Calculated properties

According to r2SCAN, Hf6TiMoC6N2 (space group Imm2) has a ΔH_f of -1.25 eV per atom. According to LDA, Si2GeSn (space group Pmm2) has a D(E) averaged from about 0.4 eV below to about 0.4 eV above E_F of 0.136 states/eV per atom. At the PBEsol level, a neutral Ge-site vacancy (V_Ge) (site 3 of 3) in Y2Pt3PdGe4 (space group P-4m2) (supercell size: 30 atoms) shows a D(E) averaged from about 0.4 eV below to about 0.4 eV above E_F of 0.490 states/eV per atom. According to r2SCAN, the Sc2Cu2Sn (110) surface (space group Cmmm) (11.8 Å slab) has a mean NN distance of 2.576 Å, a slab thickness between the outermost nuclei of 10.22 Å and a shortest interatomic distance d_min of 2.409 Å. According to PBEsol, SrLaNiO4 (space group I4mm) has a D(E) averaged from about 0.2 eV below to about 0.2 eV above E_F of 0.164 states/eV per atom, a spin polarization around the Fermi energy of 1.40 % and a maximum atom-resolved spin moment of 0.185 μB. According to PBEsol, a neutral N interstitial defect (N_i) in Sr3LaFe4O12 (space group Im-3m) (supercell size: 40 atoms, reference: pure elements) has a formation enthalpy of 5.59 eV. At the r2SCAN level, Li substituting for Zn (site 4 of 4) in Be2Zn4SeTe5 (space group Cm) (1 in 12) shows a substitution energy E_sub of -0.10 eV. At the r2SCAN level, a neutral Ra-site vacancy (V_Ra) in LiRaAgAs2 (space group I-4m2) (supercell size: 25 atoms) shows a mean outward displacement of first-shell atoms from the defect site of -0.096 Å and a max. displacement of host atoms of 0.342 Å.